r²SCAN+rVV10 gives an isolated Ru adatom on Au(100) (remark: the adatom is metastable, as it's lower once it enters or rearranges the surface) a shortest distance to an Au atom at the most stable adsorption site of 2.61 angstrom, a height above the topmost atom of the clean surface at the most stable adsorption site of 1.26 angstrom, a net Bader charge at the lowest-energy adsorption site of 0.45 e and an adatom local spin magnetic moment, magnitude, by Hirshfeld analysis at the energetically most favorable site of 2.56 μB.